Calculated properties

According to r2SCAN, Al at the coincidence interface of Ru(0001) with Ti-terminated TiN(111) (most stable site, one solute atom per 1.01 nm², matched at 16:13 surface cells, rotated by 13.9°, TiN strained by 0.3% and 0.3%) (remark: an idealized interface, with no sites tried inside the TiN) has a nearest Ru neighbour distance from the Al solute of 2.61 angstrom, a nearest Ti neighbour distance from the Al solute of 2.79 angstrom, a Bader charge on the Al solute atom of 1.38 e, a Hirshfeld-projected local moment on the Al impurity atom of 0.00 Bohr magnetons and a Voronoi cell volume of the Al solute of 14.7 Å3.

According to ωB97M-V//ωB97X-D3(BJ), the NbF + Cl⁻ channel of DEA to gaseous NbFCl (remark: not checked against measurements) has a 0 K thermochemical limit for the reaction of 1.51 eV.